Simulation summary

With r²SCAN, we obtain for NaBiSe2 (No. 141) a clamped-ion permittivity ε_∞ computed with the r2SCAN functional of 19.94.

With r²SCAN, we obtain for Hg2SO4 (P2/c) a clamped-ion permittivity ε_∞ computed with the r2SCAN functional of 3.79.

With r²SCAN, we obtain for ZnSc2Se4 spinel a clamped-ion permittivity ε_∞ computed with the r2SCAN functional of 8.01.

Calculations on Be2Sn2AsP3 (C2) with r²SCAN yield a clamped-ion permittivity ε_∞ computed with the r2SCAN functional of 10.22.

Calculations on chalcopyrite MgSnAs2 (No. 122) with r²SCAN yield a clamped-ion permittivity ε_∞ computed with the r2SCAN functional of 9.63.

With r²SCAN, we obtain for Li4Ca3Si2N6 (No. 12) a clamped-ion permittivity ε_∞ computed with the r2SCAN functional of 4.59.

Calculations on O3-NaScO2 (R-3m) with r²SCAN yield a clamped-ion permittivity ε_∞ computed with the r2SCAN functional of 3.56.

Calculations on orthorhombic CaHfO3 (Pnma) with r²SCAN yield a clamped-ion permittivity ε_∞ computed with the r2SCAN functional of 4.08.

Calculations on Li3BiMg2O6 (Fddd) with r²SCAN yield a clamped-ion permittivity ε_∞ computed with the r2SCAN functional of 3.61.

With r²SCAN, we obtain for LiNdSe2 (R-3m) a clamped-ion permittivity ε_∞ computed with the r2SCAN functional of 6.37.

With r²SCAN, we obtain for Sr8Al12SbO24I (No. 215) a clamped-ion permittivity ε_∞ computed with the r2SCAN functional of 3.11.

With r²SCAN, we obtain for Zn5S3F4 (No. 18) a clamped-ion permittivity ε_∞ computed with the r2SCAN functional of 4.11.